DFT results

orthorhombic Ba₃AlF₉ (Pnma) | r²SCAN | computed E_gap: 7.67 eV
orthorhombic Y₃AlO (Cmcm) | r²SCAN | computed E_gap: 0.00 eV
trigonal CsAc(SeO₄)₂ (P3̄) | HSE | computed E_gap: 5.99 eV
hexagonal KAgSe (P6₃/mmc) | HSE | computed E_gap: 1.13 eV
orthorhombic TiAuZnGa (Pmmm) | r²SCAN | computed E_gap: 0.00 eV
rhombohedral RbTlI₂ (R3̄m) | HSE | computed E_gap: 3.83 eV
tetragonal NiPd₂ (I4/mmm) | HSE | computed E_gap: 0.00 eV
Cs3OBr (P63/mmc) | HSE | computed E_gap: 3.01 eV
monoclinic C₆H₁₆Cl₂GeP₂ (C2/c) | HSE | computed E_gap: 4.68 eV
trigonal RbU(PO₄)₂ (P3̄m1) | HSE | computed E_gap: 3.94 eV
monoclinic Tl₃LaTb₂Te₆ (C2/m) | HSE (remark: 4f levels left out) | computed E_gap: 1.07 eV
tetragonal Ce₂AgO₂Se₂ (P4̄m2) | HSE | computed E_gap: 0.00 eV